Crystal	System	Functional	Result
gaseous MgCl(NHMe)⁻	doublet, anion of: chloro(methylamido)magnesium	ωB97X-D3(BJ)	net atomic charge of magnesium in the Hirshfeld scheme 0.01 e; net atomic charge of chlorine in the Hirshfeld scheme -0.50 e; Hirshfeld charge on the methylamido ligand -0.50 e; Hirshfeld Nα − Nβ for the Mg atom 0.89; Hirshfeld Nα − Nβ for the Cl atom 0.05; Hirshfeld spin population on the methylamido ligand 0.07
gaseous MgMe(OH)⁺	doublet, cation of: hydroxo(methyl)magnesium	ωB97X-D3(BJ)	net atomic charge of magnesium in the Hirshfeld scheme 0.99 e; total Hirshfeld charge of the methyl group 0.33 e; hydroxo ligand Hirshfeld charge q(OH) -0.32 e; Hirshfeld Nα − Nβ for the Mg atom 0.17; Hirshfeld spin population of the methyl group 0.83; Hirshfeld ρs(OH ligand) 0.01